Compound & Space group & System & Functional & Remark & Result \\
\hline
orthorhombic Ta$_3$N$_5$ & - & F interstitial & DD-RSH-CAM & a lower state may be missing; the guest may have taken a host atom's site; an unsure finite-size correction; this method missed its lab check & (+5/+3) CTL above the VBM 0.83 eV; (+5/+3) CTL below the CBM 1.48 eV \\
cadmium telluride (CdTe) & - & substitutional Sc on the Cd site & HSE06 + a hydrogenic model with r2SCAN's band mass & spin-orbit coupling matters here, and is left out; less sure for a partly filled d or f shell; this method missed its lab check & (+1/0) CTL above the VBM 1.56 eV; donor ionization energy (+1/0) 0.01 eV \\
m-HfO$_2$ & - & pair made of substitutional Si on the Hf site and substitutional Si on the Hf site, total magnetic moment 1 μB for q = -1 and 0 μB for q = -2 & HSE06 hybrid DFT & one charge is never the lowest (negative U) & (−1/−2) CTL above the VBM 4.73 eV; (−1/−2) CTL below the CBM 0.99 eV \\
an extra Ga atom in silicon-rich hydrogenated amorphous silicon nitride (SiN:H) with 13% H & - & mean over cells' lowest sites & r2SCAN+rVV10 on r2SCAN geometries & not checked against measurements; the glass is a bond-switching model; charge or spin leaves the guest in some cells; a charge between them is left out, as it didn't stay on the guest; inside a band & (+3/+1) CTL above the VBM -0.57 eV \\
zinc blende CdS & - & substitutional vanadium on the Cd site & r2SCAN with HSE06 band edges & less sure for a partly filled d or f shell; a charge may not be stable; this method missed its lab check & (+2/+1) CTL above the VBM 0.19 eV; (+2/+1) CTL below the CBM 1.92 eV \\
Si2CN4 & Aea2 & Ta on C's site & G₀W₀@r2SCAN + r2SCAN relaxation energies & spin-orbit coupling matters here, and is left out; less sure for a partly filled d or f shell; a charge may not be stable; the host's gap may be too narrow; not converged with the cell's size; not checked against measurements & (+1/0) CTL above the VBM 4.04 eV; acceptor ionization energy (0/−1) 3.87 eV \\
MgZn7Se8 & F-43m & Au on Zn's site, an ordered alloy, on the 4b site with 4 Se neighbours at a mean 2.47 Å & DD-RSH-CAM & spin-orbit coupling matters here, and is left out; a charge may not be stable; less sure for a partly filled d or f shell; this method missed its lab check & (+1/0) CTL above the VBM 0.36 eV; donor ionization energy (+1/0) 2.84 eV; acceptor ionization energy (0/−1) 1.11 eV; (0/−1) CTL below the CBM 2.09 eV \\
4H-SiC & P63mc & B on Si's site next to interstitial C, in its lowest form at each charge & r2SCAN meta-GGA & its two charges lie on unlike sites or axes; not checked against measurements & (+1/0) CTL above the VBM 1.32 eV; d(E$_T$ − E$_V$)/dp, +1/0 level 4 meV/GPa; pressure coefficient of the (+1/0) transition level relative to the conduction band, as depth below the CBM -2 meV/GPa \\
cubic indium aluminum phosphide (InAl$_3$P$_4$) & P$\bar{4}$3m & substitutional W on the In site, alloy with an ordered atomic arrangement & HSE06 hybrid DFT & spin-orbit coupling matters here, and is left out; less sure for a partly filled d or f shell; the host's gap may be too narrow & (+1/0) CTL above the VBM 1.55 eV; donor ionization energy (+1/0) 0.85 eV; acceptor ionization energy (0/−1) 2.03 eV; (0/−1) CTL below the CBM 0.37 eV \\
interstitial Ru impurity in hydrogenated silicon carbonitride dielectric (amorphous SiCN:H, [H] = 21 at.%) & - & ensemble mean over amorphous models, lowest-energy site in each & PBEsol on r2SCAN geometries & not checked against measurements; the glass is a bond-switching model; the guest binds to a flaw of the glass in some cells; this method may prefer other sites; charge or spin leaves the guest in some cells; an electronic state is unsure & acceptor ionization energy (0/−1) 1.53 eV \\
rutile (TiO$_2$) & - & substitutional Ta on the Ti site, total magnetic moment 0 μB for q = +1 and 1 μB for q = 0 & DD-r2SCAN & depends on the cell's size & (+1/0) CTL above the VBM 3.16 eV; donor ionization energy (+1/0) 0.32 eV \\
indium phosphide (InP) & - & substitutional Pd on the In site, total magnetic moment 2 μB for q = -1 and 1 μB for q = -2 & HISS & the spin is unsure; this method missed its lab check & (−1/−2) CTL above the VBM 1.41 eV; (−1/−2) CTL below the CBM 0.32 eV \\